DFT results

- SiO$_{2}$/Si(001), O atom (bonded to 2 Si at 1.61 to 1.62 Å with an angle of 145°; 5.3 Å into the amorphous SiO2 from the interface) in a stack: DFT-HSE06 (remark: one small model of the interface) intrinsic-atomic-orbital (IAO) charge of O (ground state) -0.93 e
- aluminum-doped HfO$_{2}$/SiO$_{2}$ on (001) silicon, O atom (bonded to 1 Al at 1.81 Å and 2 Hf at 1.99 to 2.16 Å; 0.8 Å into the amorphous HfO2 from the SiO2/HfO2 interface nearest the channel's lower face) in a stack: DFT-HSE06 (remark: one small model of the interface) intrinsic-atomic-orbital (IAO) charge of O (ground state) -0.79 e